ωB97X-D3(BJ) run on gas-phase ligand exchange MoCp2Cl2 + AlH3 → MoHCpCl2 + AlH2Cp finished: transition-state entropy at 298 K and 1 bar (relative to the separated reactants, triplet path, step 1 of 2) = -152.7 J/(mol K), zero-point contribution to the transition-state enthalpy (relative to the separated reactants, triplet path, step 1 of 2) = 7.8 kJ/mol
ωB97X-D3(BJ) run on the gas-phase ligand exchange Pt(CH2CHCH2)2 + SiH3N(CH3)2 → Pt(CH2CHCH2)(N(CH3)2) + SiH3CH2CHCH2 finished: transition-state entropy at 298 K and 1 bar (relative to the separated reactants, singlet path, step 1 of 2) = -208.5 J/(mol K), zero-point contribution to the transition-state enthalpy (relative to the separated reactants, singlet path, step 1 of 2) = 8.6 kJ/mol
ωB97X-D3(BJ) run on formation of CuOI and N2 from CuI and N2O by gas-phase O-atom transfer finished: transition-state entropy at 298 K and 1 bar (relative to the separated reactants, triplet path, step 1 of 2) = -122.5 J/(mol K), zero-point contribution to the transition-state enthalpy (relative to the separated reactants, triplet path, step 1 of 2) = -3.8 kJ/mol
ωB97X-D3(BJ) run on gas-phase protolysis Ti(CH3)2Cp2 + HI → Ti(CH3)2CpI + CpH finished: transition-state entropy at 298 K and 1 bar (relative to the separated reactants, singlet path, step 2 of 2) = -139.9 J/(mol K), zero-point contribution to the transition-state enthalpy (relative to the separated reactants, singlet path, step 2 of 2) = 11.4 kJ/mol
ωB97X-D3(BJ) run on metathesis reaction WOF4 + In(CH3)3 → WO(CH3)F3 + In(CH3)2F in the gas phase finished: transition-state entropy at 298 K and 1 bar (relative to the separated reactants, singlet path, step 1 of 2) = -193.9 J/(mol K), zero-point contribution to the transition-state enthalpy (relative to the separated reactants, singlet path, step 1 of 2) = 6.6 kJ/mol
ωB97X-D3(BJ) run on gas-phase formation of Ta(NH2)2I3 and HI from Ta(NH2)I4 and NH3 by protonolysis finished: transition-state entropy at 298 K and 1 bar (relative to the separated reactants, singlet path, step 1 of 2) = -154.9 J/(mol K), zero-point contribution to the transition-state enthalpy (relative to the separated reactants, singlet path, step 1 of 2) = 6.7 kJ/mol
ωB97X-D3(BJ) run on the gas-phase oxidative addition RuCl2(CO)2 + N2H4 → Ru(NH2)2Cl2(CO)2 (remark: spin-contaminated) finished: transition-state entropy at 298 K and 1 bar (relative to the separated reactants, singlet path, step 2 of 2) = -175.2 J/(mol K), zero-point contribution to the transition-state enthalpy (relative to the separated reactants, singlet path, step 2 of 2) = -4.4 kJ/mol